First-principles data

According to DFT-PBEsol, the (010) surface of Pb5Se2Te3 (space group C2/m) (6.3 Å film) has an electron affinity of 3.40 eV.

According to DFT (LDA), a (010) slab of monoclinic HfO₂ (slab thickness = 5.2 Å) has an electron affinity of 1.73 eV. Measurements on HfO2 (phase not stated) find an electron affinity of 2.5 eV.

According to DFT-HSE06, a (100) slab of rutile-type ZrO₂ (slab thickness = 9.7 Å) has an electron affinity of 3.00 eV. As measured, ZrO2 (phase not stated) has an electron affinity of 2.07 eV.

At the DFT-PBEsol level, a (112̄0) slab of CdPbSeTe (space group R3m) (slab thickness = 8.5 Å) shows an electron affinity of 3.78 eV.

At the DFT (LDA) level, a (110) slab of zinc-blende SiGe (slab thickness 15.9 Å, H-passivated) shows an electron affinity of 3.75 eV.

At the PBE+D3(BJ) level, a (110) thin film of ZnSe (roughly 12 Å in thickness, outermost Se sites occupied by Te) shows an electron affinity of 3.59 eV.

At the DFT-r2SCAN level, the (11-20) surface of CsSbF6 (space group R-3) (7.6 Å film) (remark: doubtful) shows an electron affinity of 3.64 eV.

At the LAK level, a (111) slab of antifluorite Na₂S (space group Fm3̄m) (slab thickness = 15.1 Å) shows an electron affinity of 1.27 eV.

At the DFT-PBEsol level, a sheet of Ge4H (with F for the outermost H) shows an electron affinity of 6.88 eV.

According to PBE0@PBE, a (112̄0) slab of AlGaSb₂ (space group P3m1) (slab thickness = 11.0 Å) has an electron affinity of 3.44 eV.

At the DFT (LDA) level, a two-dimensional (2D) nanosheet of SnGeSe₂ (space group Pmc2₁) (3-layer stack) (remark: doubtful) shows an electron affinity of 4.58 eV.

According to DFT-PBEsol, a (100) slab of TiHfO₄ (space group I4̄m2) (slab thickness = 3.9 Å) has an electron affinity of 3.47 eV.

According to r2SCAN+D3(BJ)-ATM, a (112̄0) slab of InScN₂ (space group P3m1) (slab thickness = 7.1 Å) has an electron affinity of 3.09 eV.

At the MS2 level, a (112̄0) slab of SiSn (space group P6₃mc) (slab thickness 8.5 Å, H-passivated) shows an electron affinity of 3.14 eV.

According to PBE+D3(BJ), a sheet of InGaS2 (space group P3m1) (3 layers) (remark: doubtful) has an electron affinity of 4.40 eV.

At the DFT-PBEsol level, a neutral selenium-site vacancy (VSe) in a sheet of GaSe (supercell of 36 atoms) shows an electron affinity of 4.65 eV.

At the DFT-PBE level, a two-dimensional (2D) nanosheet of TiS₂ shows an electron affinity of 5.65 eV.

According to DFT-PBEsol, the (11-20) surface of Pb3Cd2SeTe4 (space group R-3m) (8.8 Å film) has an electron affinity of 4.11 eV.

According to DFT-r2SCAN, the (010) surface of beta-TaNO (space group P21/c) (10.1 Å film) has an electron affinity of 2.35 eV.

According to HSE06@PBE, a (100) slab of SiO₂ (space group P2₁) (slab thickness = 4.4 Å) has an electron affinity of 2.36 eV. As measured, SiO2 (phase not stated) has an electron affinity of 0.9 eV.

According to DFT-PBEsol, a (112̄0) slab of Al₂InP₂As (space group P3m1) (slab thickness = 8.0 Å) has an electron affinity of 4.23 eV.

According to DFT-r2SCAN, a (001) slab of beta-BeO (slab thickness = 8.1 Å) has an electron affinity of 1.14 eV. Measurements on BeO (P63mc) find an electron affinity of 1.5 eV.

According to HSE06@PBE, the (11-20) surface of AlBN2 (space group R3m) (5.7 Å film) has an electron affinity of 2.31 eV.

According to DFT-PBE, a (100) slab of Ga₃As₂Sb (space group I4̄m2) (slab thickness = 4.1 Å) has an electron affinity of 3.88 eV.

At the DFT-r2SCAN level, the (11-20) surface of InBP2 (space group P3m1) (5.4 Å film) shows an electron affinity of 5.05 eV.

According to DFT-PBE, a (010) slab of Al₂GaSb₃ (space group Imm2) (slab thickness = 13.2 Å) has an electron affinity of 4.16 eV.

At the rev-vdW-DF2 level, a two-dimensional (2D) nanosheet of TiHf₃S₈ (space group P2/m) (thickness 1 layer) shows an electron affinity of 5.64 eV.

According to PBEsol+D3(BJ), a (101̄0) slab of AlN (slab thickness = 5.4 Å) has an electron affinity of 3.11 eV. Measurements on AlN (wurtzite, P63mc) find an electron affinity of 1.9 eV (298 K).

At the WC level, a (110) slab of AlAs (slab thickness = 16.1 Å) shows an electron affinity of 4.34 eV. When AlAs (zincblende, F-43m) is measured, the electron affinity is 3.5 eV (298 K).

According to PBEsol+U, the (001) surface of TiGe2O6 (space group C2) (5.8 Å film) has an electron affinity of 4.75 eV.

At the PBEsol+D3(BJ) level, the (11-20) surface of CdZnS2 (space group P3m1) (3.9 Å film) shows an electron affinity of 3.45 eV.

According to HSE06@PBE, the (100) surface of Pb4S2SeTe (space group C2/m) (21.1 Å film) has an electron affinity of 4.32 eV.